Computed values

DFT-HSE06 gives LiZn3InS5 [P1] a calculated Eg^dir of 3.05 eV and a calculated fundamental gap including spin–orbit effects of 3.03 eV.

the study of a defect (r²SCAN, against HSE06's band edges) predicts that N replacing O (N_O) in protoenstatite (magnesium metasilicate) has a defect formation energy at mid-gap under the most favorable growth conditions of 1.66 eV.

DFT-r2SCAN gives the (20-21) Zr2ZnC surface [P63/mmc] a specific surface energy of 1.55 J/m2.

DFT-r2SCAN gives MnPtGe [P-62m] an enthalpy of formation of -0.46 eV atom⁻¹.

r²SCAN+rVV10 predicts that PbPa2O6 [P-31m] has an enthalpy of formation of -3.19 eV atom⁻¹.

DFT-r2SCAN predicts that Tl3Sb3O11 [R-3] has a mean atomic volume of 13.1 A^3/atom.

r²SCANh predicts that Mg11As4Se5 [I-4m2] has an enthalpy of formation of -1.13 eV atom⁻¹.

r²SCAN+rVV10 gives the (102) Th5Ag2Sb surface [I4/mcm] a specific surface energy of 1.32 J/m2.

r²SCAN+rVV10 gives TbIrSe3 [Cmcm] a mass density of 9.56 g/cm3 and an energy relative to competing phases of 51 meV/atom.

DFT-r2SCAN predicts that Cu2Pt2Ru3IrO16 [Imm2] has a calculated energy gap of 0.00 eV.

DFT-r2SCAN gives Pt3AuSb8 [R-3] a magnetic moment of 0.00 μB/atom.

r²SCAN+rVV10 predicts that Li2TlCa4InO8 [Cmmm] has an enthalpy of formation of -2.44 eV atom⁻¹.

DFT-HSE06 predicts that Na6Mg(SO4)4 [C2] has a calculated energy gap of 7.39 eV.

r²SCAN+rVV10 predicts that CaIr2B2 [Fddd] has a magnetic moment of 0.00 μB/atom.

DFT-r2SCAN predicts that Ti2Cd2N [P-3m1] has a K0 of 119 GPa.

r²SCAN+rVV10 predicts that the (0001) Sr6P3N surface [R-3] has a specific surface energy of 0.72 J/m2.